First-principles data

| Compound | Space group | System | Method | Remark | Result |
|---|---|---|---|---|---|
| HCN(ads) → CN(ads) + H(ads) on Si-terminated Mo5Si3(110) | - | - | harmonic transition-state theory on r²SCAN+rVV10//rev-vdW-DF2 | the same calculation in rev-vdW-DF2 missed its lab check on barriers; a much lower path may exist | decadic logarithm of the forward rate coefficient in s⁻¹ at 200 °C 3.0; decadic logarithm of the forward rate coefficient in s⁻¹ at 300 °C 4.9; decadic logarithm of the forward rate coefficient in s⁻¹ at 400 °C 6.2; log10(k_rev/s⁻¹) at 300 °C, per site at unit coverages 1.9; log10 of the reactive sticking coefficient at 300 °C 0.0 |
| β-Si3N4(0001) with 6.0 OH and 6.0 NH per nm², after replacing 6.0 OH per nm² by Cl | - | reaction OH(surface) + HCl(g) → Cl(surface) + H2O(g), 1.50 nm² cell | HSE06//r²SCAN+rVV10 | not checked against measurements; the starting surface has a lower form | mean differential reaction energy over the range from zero to this coverage 0.27 eV; average reaction energy from 4.0 per nm² to this coverage 0.28 eV |
| rutile TiO2 | P4_2/mnm, tetragonal | copper on the titanium site, charge -1, spin 1, about D2h symmetry, nucleus: Ti with 6 O at 1.92 to 2.04 Å, 3.52 Å from the atom with the most spin, mean of 4 alike | r²SCAN on HSE06 geometries | not checked against measurements | ⁴⁷Ti QCC -15.0 MHz |
| slab model of the monoclinic ZrO2 (100) surface (P21/c, free-standing, 6 cation layers) | - | 1 O replaced by NH on each surface per 28 Å² cell | HSE06 on r²SCAN+rVV10 geometries | not checked against measurements | specific surface energy (mean of both faces, relative to the crystal and free NH3 and H2O at 0 K) 2.2 J m⁻²; relative energy ΔE with the bulk m-phase (P21/c) and isolated NH3 and H2O at 0 K as reference states 646.0 meV per cation; E(products) − E(reactants) per O replaced by NH when the bare slab reacts with NH3 and liberates H2O 1.068 eV |